{"compound": "Sn3GeSi2N8", "space_group": "Pm", "system": "-2.25% biaxial strain in the (001) plane, other dimensions held", "method": "PBE", "nearest-neighbor distance averaged over all atoms [Å]": 1.837, "shortest bond length from Sn to its first coordination sphere [Å]": 1.976, "longest center-to-vertex distance in the Sn coordination polyhedron [Å]": 2.084}